Computed values

We ran r2SCAN+rVV10 on the reaction [CH3O]* + Ru(EtCp)2 → EtCp* + [CH3O]Ru(EtCp)* (Ru(EtCp)2 = bis(ethylcyclopentadienyl)ruthenium) at a full inhibitor layer of trimethoxy(phenyl)silane (bound by SiPh(OMe)3 → SiC8H11O2* + CH3O*; 1.1 per nm²), less one molecule per cell, on pristine TiN(100) (1.78 nm² cell) (remark: not checked against measurements; an unconfirmed saddle; its electronic state is in doubt) and found that its transition-state energy (relative to the separated reactants) is 1.54 eV and its activation barrier (from the adsorbed state) is 2.81 eV. When an O atom (bonded to O and Si of the surface) of reacted atomic O (turned into HO2 (with OH from the slab, on Si)) on 4H-SiC(0001) surface whose top silicon atoms each carry one chemisorbed OH (coverage 1.02 per nm²) is calculated with r2SCAN ΔSCF on r2SCAN+rVV10 geometries (remark: an idealized termination; other products may be lower; less sure, as electrons probably drifted into a level that the hole pulls down), the core-level O 1s binding energy (from the vacuum level of the adsorbate-free surface, calibrated to one measured line) is 537.52 eV. When a surface O atom (bonded to Si, and to Si of the adsorbate; 0.4 Å below the adsorbate-free surface's top heavy atom) beside the adsorbed product of the step O-SiCl3* + NH3 → O-SiCl2(NH2)* + HCl (earlier: SiCl4 binds at O-H and loses Cl as HCl) on α-cristobalite SiO2(101) with 4.9 single silanols per nm² (coverage 0.61 per nm²) is calculated with HSE06 ΔSCF on r2SCAN+rVV10 geometries (remark: its lab check passed, but had no case like this; the product may have lower forms), the core-level O 1s binding energy (from the vacuum level of the adsorbate-free surface, calibrated to one measured line) is 538.21 eV and the core-level O 1s binding-energy shift (relative to the substrate's own line) is 0.25 eV. We ran ωB97X-D3(BJ) on gaseous Rh(hfac)(CO) (name: carbonyl(hexafluoroacetylacetonato)rhodium) and found that its Hirshfeld charge on the Rh atom is 0.30 e, its Hirshfeld charge on the hexafluoroacetylacetonato ligand is -0.28 e and its Hirshfeld charge on the carbonyl ligand is -0.02 e. We ran harmonic transition-state theory on rev-vdW-DF2 on CH2CCCHCHCHCC(ads) → CH2CCCHCHCH(ads) + C2(ads) on mixed-terminated (Al/Ir) IrAl(110) (remark: this method missed its lab check on barriers) and found that its log10 of the forward rate constant in s⁻¹ (200 °C) is 0.3, its log10 of the forward rate constant in s⁻¹ (300 °C) is 2.4, its log10 of the forward rate constant in s⁻¹ (400 °C) is 4.0 and its log10 of the backward rate constant in s⁻¹ (300 °C, per site at unit coverages) is 3.6. When an isolated system of two neutral silver atoms (lowest electronic state found, head-on collision, by centre-of-mass energy) is calculated with scalar-relativistic PBE0 (remark: not checked against measurements), the distance of closest approach (at 1 eV) is 2.015 Å, the distance of closest approach (at 3 eV) is 1.905 Å, the distance of closest approach (at 10 eV) is 1.712 Å, the distance of closest approach (at 30 eV) is 1.487 Å, the distance of closest approach (at 100 eV) is 1.208 Å and the distance of closest approach (at 300 eV) is 0.949 Å. We ran CCSD(T)//ωB97X-D3(BJ) on gaseous Mo(CO)2(PH3) (name: dicarbonyl(phosphine)molybdenum) (remark: not checked against measurements) and found that its vertical ionization energy is 7.47 eV, its vertical electron affinity is 0.99 eV, its adiabatic electron affinity is 1.08 eV and its anion vertical detachment energy is 1.07 eV. When EtSH adsorbed on hydroxylated bixbyite Y2O3(111), with 3.1 bridging OH per nm² (coverage 0.52 per nm², reacted: split into C2H5S (on Y) and H (on O), 1 S-H bond opened) is calculated with HSE06-D3//r2SCAN+rVV10 (remark: not checked against measurements; other products may be lower), the reactive adsorption energy from the gas (negative if exothermic) is -2.23 eV. When Si–N bond scission by aqueous HF/HCl in the SiN_x model cluster Si(NH2)2(OH)-NHSiH3 (3 further explicit waters, etchant at 1 mol/L, its parts already together, an alternative to the lowest path found, associative path) is calculated with ωB97M-V/C-PCM//B3LYP-D4 (remark: this method missed its lab check; the vibrations don't confirm a saddle; ωB97M-V's Si-N barriers are far below those from measured etch rates), the Gibbs energy barrier at 25 °C (largest rise from the reactants or any minimum reached first) is 43.1 kJ/mol. When the gas-phase dissociation Zr(OEt)⁺ → Zr + OEt⁺ (rearranged) is calculated with ωB97M-V//ωB97X-D3(BJ) (remark: not checked against measurements; an atom's spin-orbit lowering may be too small), the dissociation energy at 0 K is 5.05 eV. We ran scalar-relativistic Hartree-Fock on a single gas-phase pair of neutral Se and Sb atoms (lowest electronic state found, relative to the separate atoms) (remark: not checked against measurements) and found that its interaction energy (0.7 Å apart) is 863.5 eV, its interaction energy (0.8 Å apart) is 528.7 eV, its interaction energy (0.9 Å apart) is 324.5 eV, its interaction energy (1 Å apart) is 204.1 eV, its interaction energy (1.1 Å apart) is 132.3 eV and its interaction energy (1.2 Å apart) is 87.82 eV. When the asymmetric 48.9° grain boundary (1 -4 0)/(-10 -2 7) (Σ51) in fcc Rh is calculated with r2SCAN, the radius of the largest interstitial hole, to the nearest nucleus is 2.17 Å.